- La3 Li4 O18 Sr1 V6 (#123): DFT (r2SCAN) E_form -2.92 eV atom⁻¹
- InTa3N6 (Amm2), no spin: DFT (r2SCAN) V/N 13.5 A^3/atom